Calculated properties

With PBEsol0, we obtain for As1 Ga1 S1 Si1 in P3m1, No. 156 a calculated minimum direct energy gap of 2.691 eV.